DFT results

We ran r²SCAN on Li2SrSiO4 in P3_121 and found that its net magnetic moment is 0.00 μB/atom.